Formula	Case	Method	Remark	E_seg,min (from a substitutional site in bulk NiSi2, negative if bound) [eV]
NiSi2 (fluorite, C1), Σ11 (113)[1-10] symmetric tilt GB, Cu on Ni site	one solute atom per 0.72 nm²	r2SCAN meta-GGA	not checked against measurements	-0.54